At the RPBE//rev-vdW-DF2 level, the dissociation of adsorbed SiHF₃ into adsorbed SiHF₂ and F on Ru(0001) (remark: the path may rise further; it probably has a faster way to split; only an estimate, as no saddle converged; the reactant is unbound in this method, so this means little) shows an Ea from the adsorbed reactant of 1.17 eV. At the rev-vdW-DF2 level, the dissociation of adsorbed AlHCl into adsorbed AlH and Cl on Mo(110) (remark: this method missed its lab check; further bonds break past the saddle) shows an Ea from the adsorbed reactant of 0.34 eV.